First-principles data

When Nb₃TiSi₂Sn₂ (P3m1) is calculated with PBEsol+SOC, the D(E) averaged from about 0.2 eV below to about 0.2 eV above EF is 0.440 states/eV per atom. When Hf₂TiSi₂ (C2/m) is calculated with r²SCAN, the K0 is 147 GPa. We ran HSE on chalcopyrite ZnSnP₂ (I4̄2d) (ε_biax = +1% in the (001) plane) and found that its V/N is 23.0 Å³ per atom. When FeCo3Pt2Ni2 (P-4m2) (at 4 GPa) is calculated with HISS, the D(E) averaged from about 0.2 eV below to about 0.2 eV above EF is 0.233 states/eV per atom, the DOS spin polarization near EF is -26.88 % and the largest on-site spin moment is 3.518 μ_B. When Mg2Cd3S4Te (R3m) is calculated with PET-OMat-S (machine-learned potential), the c44 is 12.85 GPa, the ν_VRH is 0.348, the longitudinal sound velocity vl (polycrystalline) is 4.191 km s⁻¹, the polycrystalline transverse sound velocity is 2.021 km s⁻¹ and the θD from the mean sound velocity is 225.5 K. We ran SevenNet-0 (machine-learned potential) on BaAg₂GeSSe₃ (Cm) (-2.25% [100] uniaxial strain, lateral dimensions fixed) and found that its E_strained − E_unstrained is 1.411 meV/atom and its σ (uniaxial, tension positive) is -0.760 GPa. We ran r²SCAN on Sc₄Ni₆SnGe₃ (Pm) and found that its V/N is 15.3 Å³ per atom. We ran TM on MnRh₂Pt₆ (C2/m) (remark: not the ground state; doubtful: it includes the strain energy of another functional's geometry) and found that its formation energy is -0.14 eV atom⁻¹. When HfNb₂Si₂C₅ (R3m) (ε_biax = -3% in the (0001) plane) is calculated with GGA-PBEsol, the V/N is 12.3 Å³ per atom. We ran r²SCAN+D3(BJ) on Al₆TeSe₂S₃ (P3m1) and found that its calculated Eg is 0.63 eV. When HfZrVS6 (Cm) (spins ferromagnetic) is calculated with r²SCAN+D3(BJ), the net magnetic moment μ is 0.11 Bohr magnetons per atom. When Ti₄RuFe₃ (I4/mmm) (ε_biax = -0.75% in the (001) plane) is calculated with GGA-PBEsol, the D(E) averaged from about 0.4 eV below to about 0.4 eV above EF is 0.469 states/eV per atom, the E_strained − E_unstrained is 2.453 meV/atom and the average in-plane stress (σxx + σyy)/2 (tensile > 0) is -3.523 GPa.